Computed values

At the rev-vdW-DF2 on r²SCAN+rVV10 geometries level, lone gallium atom on a free-standing one-layer 1H-MoSe₂ membrane with a small pore of two neighbouring missing Se columns (remark: not checked against measurements; leaving the opening costs more) shows a penetration barrier through the sheet from the landing site of 0.15 eV.
At the HSE06 ΔSCF on r²SCAN+rVV10 geometries level, a Si atom (in C4H12NSi; bonded to 2 H and N, and to O of the surface) of reacted SiH2(NEt2)2 (split into C4H12NSi (on O) and C4H10N (on Si)) on dried amorphous SiO₂ surface with strained, exposed Si and a free OH density of 1.4 nm⁻² (at a coverage of 0.69/nm²) (remark: its lab check passed, but had no case like this; one small patch, and a learned potential made the glass; the surface is metastable, as it has a lower form; other products may be lower) shows a Si 2p3/2 BE (vs. E_vac of the adsorbate-free surface, one-point calibration to experiment) of 107.27 eV and a Si 2p3/2 relative binding energy (substrate line set to zero) of -1.58 eV.
At the r2SCAN meta-GGA level, an O atom (bonded to 2 In and 1 Zn; 3.03 Å from the defect) at interstitial H (charge -1; as H on metal; nearest metals Zn at 1.7 Å, Zn at 1.7 Å, In at 2.6 Å, Ga at 3.3 Å and Zn at 3.3 Å) in InGaZnO₄ in the amorphous state (remark: such values missed their lab check; a learned potential made the glass; usually not the lowest form at this charge) shows a ¹⁷O C_Q of 5.29 MHz and an EFG asymmetry parameter η of 0.40.
At the rev-vdW-DF2//r²SCAN+rVV10 level, the reaction O-H* + Ga(NMe2)3 → O-Ga(NMe2)2* + HNMe2 (first ligand exchange) on hydroxylated ZnO (wurtzite) (0001), 5.6 bridging OH/nm^2 (cell cross-section 1.08 nm² parallel to the surface) (remark: not checked against measurements; the polar slab has an unscreened field) shows an energy of adsorption before reaction, with negative values for bound states of -2.25 eV, an energy of the separated products relative to the separated reactants of -1.95 eV, a reaction energy at the most stable site found, from separated reactants to separated products of -2.04 eV, a reaction energy from separated reactants to adsorbed products, before desorption of -2.75 eV and a product desorption energy of 0.80 eV.